DFT results

Q: What does r2SCAN give for VCuAu (P4/nmm)?
A: The max. atomic-sphere spin moment ms is 1.28 μB.

Q: What does r2SCAN+rVV10 give for NiN2S2 (C2/m)?
A: The average Bader volume of Ni is 9.0 Å³, the average Bader volume of N is 17.3 Å³ and the average Bader volume of S is 23.2 Å³.

Q: What does r2SCAN shifted to the HSE06 gap give for Rb2TlSbF6 (R3)?
A: The n(0) is 1.63, the optical permittivity ε_opt is 2.67, the real part of the complex refractive index at 589 nm is 1.66, the Δn(λ → ∞) is 0.024, the Δn(589 nm) is 0.029 and the νd is 31.

Task: estimate the r2SCAN result for Sc2Ga8Al (P4/mmm).
Answer: NN Ga–Al separation 2.67 angstrom, shortest Ga–Ga distance 2.84 angstrom and NN Sc–Ga separation 2.84 angstrom

Q: What does r2SCAN give for Sr3CaRe2N6 (P-3m1)?
A: The ΔE(VB1–VB2) is 0.34 eV.

Task: estimate the r2SCAN result for Co3InSn5 (P6/mmm).
Answer: partial DOS of Co 3d states at EF per eV and Co atom 0.85, partial DOS of In 5s states at EF per eV and In atom 0.065, partial DOS of In 5p states at EF per eV and In atom 0.68, partial DOS of Sn 5s states at EF per eV and Sn atom 0.10 and partial DOS of Sn 5p states at EF per eV and Sn atom 0.32

Task: estimate the r2SCAN result for HfFeIn5 (P4/mmm).
Answer: unscreened plasma frequency 3.56 eV, √⟨v_F²⟩ 5.17 ×10⁵ m/s, ρ0λ product 21.3 ×10⁻¹⁶ Ω m², ħω_p,min 3.40 eV, maximum plasma energy ħω_p 3.85 eV and electrical resistivity times electron mean free path (ρ·λ) for transport along the best axis 17.9 ×10⁻¹⁶ Ω m²

Q: What does r2SCAN+rVV10 shifted to the HSE06 gap give for TlYSeS (P-6m2)?
A: The theoretical absorption onset relative to the band gap is 1.38 eV, the E_onset (direct absorption, α = 10/μm) is 3.56 eV, the α_dir(589 nm) is 0.00 per μm and the ideal PCE at 0.5 μm absorber thickness (direct transitions only) is 1.5 %.

Task: estimate the r2SCAN result for Hf2Pt2In (P4/mbm).
Answer: unscreened plasma frequency 4.43 eV, √⟨v_F²⟩ 6.00 ×10⁵ m/s, ρ0λ product 16.1 ×10⁻¹⁶ Ω m², ħω_p,min 2.83 eV, maximum plasma energy ħω_p 6.55 eV and electrical resistivity times electron mean free path (ρ·λ) for transport along the best axis 8.02 ×10⁻¹⁶ Ω m²

Task: estimate the r2SCAN result for Ta5Mo4Mn (P4/mmm).
Answer: CIELAB lightness L* 77, a* (CIELAB colour) 1, b* coordinate in CIELAB colour space 0.00 and C* value in CIELAB color space 1

Q: What does HSE06 give for BaZrTeO6 (P-31c)?
A: The theoretical Eg is 4.62 eV.

Q: What does r2SCAN give for tetrafluorobenzene (C2/c)?
A: The Eg (r2SCAN, no SOC) is 4.01 eV.

Q: What does r2SCAN give for LiEuAsS3 (P21/c)?
A: The unscreened plasma frequency is 0.46 eV, the √⟨v_F²⟩ is 1.21 ×10⁵ m/s, the ρ0λ product is 468 ×10⁻¹⁶ Ω m², the ħω_p,min is 0.29 eV, the maximum plasma energy ħω_p is 0.65 eV and the electrical resistivity times electron mean free path (ρ·λ) for transport along the best axis is 269 ×10⁻¹⁶ Ω m².

Task: estimate the r2SCAN+rVV10 result for LiSrGdTe3 (Cmcm).
Answer: volume per atom 30.9 Å^3/atom

Q: What does r2SCAN give for Nb5Cr4Fe (P4/mmm)?
A: The R(450 nm) is 59 %, the R(550 nm) is 60 %, the R(633 nm) is 58 % and the R(650 nm) is 58 %.

Q: What does r2SCAN give for Y4RhAg3 (P4/mmm)?
A: The NN Y–Rh separation is 3.00 angstrom and the NN Y–Ag separation is 3.12 angstrom.